First-principles data

Calculations on a Hf atom (bonded to 4 O, and to 2 O of the surface) of intact adsorbed Hf(OiPr)4 on hydroxylated m-HfO2(-111) with terminal and bridging OH coverages of 2.3 and 2.3 nm⁻² (θ = 0.57 nm⁻²) with PBEsol ΔSCF on r2SCAN+rVV10 geometries (remark: its lab check passed, but had no case like this; less sure for a transition metal in a compound) yield a binding energy offset of the hafnium 4f7/2 photoemission peak from the substrate's own peak of -0.23 eV.